transition-state theory with Eckart tunneling on PW6B95-D3(BJ)//ωB97X-D3(BJ) gives the gas-phase conversion of GeCl2F2 to GeClF3 via protonolysis by HF with release of HCl (remark: the same calculation in ωB97M-V missed its lab check on rates) a log10 rate constant (cm3 molecule-1 s-1, 100 °C, high-P limit) of -26.7, a log10 rate constant (cm3 molecule-1 s-1, 200 °C, high-P limit) of -23.8, a log10 rate constant (cm3 molecule-1 s-1, 300 °C, high-P limit) of -21.9 and a log10 rate constant (cm3 molecule-1 s-1, 400 °C, high-P limit) of -20.6. PBEsol ΔSCF on r2SCAN+rVV10 geometries predicts that an O atom (in C4H13N2O3Si; bonded to O and Si) of the adsorbed product of the step O-SiH(NMe2)2* + O3 → O-Si(NMe2)2(OOOH)* (earlier: SiH(NMe2)3 binds at O-H and loses NMe2 as HNMe2) on (101) surface of α-cristobalite SiO2 with a single-silanol density of 4.9 nm⁻² (coverage 0.61 per nm²) (remark: its lab check passed, but had no case like this; the product may have lower forms; less sure, as electrons probably drifted into a level that the hole pulls down) has an O 1s core ionization energy (relative to the vacuum level of the surface with no adsorbate, calibrated using one experimental peak) of 538.49 eV and an O 1s BE shift from the substrate signal of 0.55 eV. PBEsol at r2SCAN's lattice gives P on Ga's site in zinc-blende GaP in F-43m (charge 0, C3v symmetry, local vibrational mode: the highest of 3, 2-fold degenerate) a harmonic vibrational frequency (64-site supercell, single k-point) of 442 cm-1. r2SCAN with semicore states predicts that an O atom (bonded to 2 Ga and 1 Zn at 1.82 to 1.95 Å) in amorphous Ga-Zn oxide (Ga:Zn = 1:2) (defect-free, quenched sample 3) (remark: such values missed their lab check; a learned potential made the glass) has a ¹⁷O quadrupolar coupling constant C_Q of 4.85 MHz. r²SCAN gives the P(O) defect in monoclinic Ga2O3 (on the O site with 3 Ga neighbours at a mean 1.91 Å, net spin 1 μB at charge +2 and 0 μB at charge +1, in a metastable form at charge +1) (remark: one charge is never the lowest (negative U); such energies were too low in their lab check) a vertical luminescence energy for conduction-band electron capture, initial defect charge +2 of 0.59 eV and a vertical photoionization energy for electron emission from charge state +1 of 2.72 eV. GGA-PBEsol gives zinc blende Al0.75Sc0.25N co-doped with 8.33% Zn and 8.33% Zr on the cation sites (stress-free, one quasi-random Al28Sc12Zr4Zn4N48 cell) (remark: not checked against measurements) a ΔE vs. wurtzite (B4) of 96.0 meV per formula unit. r2SCAN ΔSCF on r2SCAN+rVV10 geometries predicts that a surface Rh atom (bonded to 9 Rh, and to Cl of the adsorbate; level with the adsorbate-free surface's top heavy atom; one of 4 alike) beside intact adsorbed WOCl4 on bare Rh(111) surface (coverage 1.01 per nm²) (remark: its lab check passed, but had no case like this; partly dissociated, with a bond stretched by over 18%; at best metastable, as a reacted form is lower) has a Rh 3d5/2 binding energy (referenced to the Fermi level, calibrated to one measured line) of 306.84 eV, a Rh 3d5/2 BE shift from the substrate signal of -0.38 eV, a Rh 3d5/2 initial-state shift vs. the substrate line of -0.45 eV and a final-state relaxation term in BE(Rh 3d5/2) − BE(substrate Rh 3d5/2) of 0.07 eV. LAK on r2SCAN geometries gives a Zn atom (bonded to 4 O at 1.84 to 2.07 Å) in amorphous indium-zinc oxide (1:5 In:Zn) (defect-free, quenched sample 3) (remark: such values missed their lab check; a learned potential made the glass) a QCC C_Q for Zn-67 of 33.5 MHz. r2SCAN ΔSCF gives the Bi(Si)–Pt(Si) center in Si (charge +1, atom: Si with 1 Pt at 2.34 Å and 3 Si at 2.35 to 2.38 Å, 2.3 Å from the defect) (remark: such values missed their lab check; the ground state's spin is unsure; one k-point can split like atoms by about 0.3 eV; the frozen core may make Si's shifts 10 to 20% too large; less sure, as charge may have moved towards the hole) a Si 2p XPS chemical shift relative to the defect-free host of 0.46 eV and a ΔE_B(Si 2p) due to final-state effects (vs. the pristine host) of -0.16 eV. DD-PBE0 on HSE06 geometries gives Be on Si's site next to F on C's site in 4H-SiC in P63mc (4H polytype, charge 0, spin 1/2, on the hexagonal site of Si and the quasi-cubic site of C, about C1 symmetry, nucleus: Si with 3 C at 1.83 to 1.85 Å and 1 F at 1.85 Å, 3.45 Å from the atom with the most spin) (remark: this charge is never the stable one) a Voronoi atomic spin population ρ of 0.039 electrons. harmonic transition-state theory on RPBE//rev-vdW-DF2 predicts that the elementary step AlCl3* → AlCl2* + Cl* on CoAl(110) (Al/Co termination) precovered with 6.6 Cl nm⁻² (0.91 nm² cell) (remark: the saddle has no imaginary mode on a rigid slab; the layer rearranges into a higher form than its reference, and a lower one may exist; any barrier to entering the layer is left out; may be too fast, as any rise to the separated fragments isn't counted) has a base-10 logarithm of the reaction probability per incident gas molecule at 300 °C, if not blocked by the layer of -16.4. HSE gives the oxygen vacancy (V_O) close to the interface of arsenic-terminated GaAs(001) with Al2O3 (4.0 Å into the amorphous Al2O3 from interface 1, the upper As-terminated (001) face of GaAs against Al2O3, at a site bonded to 3 Al) (remark: one site in one model; this method missed its lab check) a 27Al isotropic hyperfine interaction at the main spin-bearing atom, charge state +1 of 908.4 MHz.